DFT results

ωB97M-V//ωB97X-D3(BJ) predicts that gaseous CoCp(PMe3) (name: (cyclopentadienyl)(trimethylphosphine)cobalt) has a Co 3d character of the orbital vacated on vertical ionization of 93 %, a C 2p character of the orbital vacated on vertical ionization of 5 % and an rms radius of the hole orbital for vertical ionization of 0.9 Å.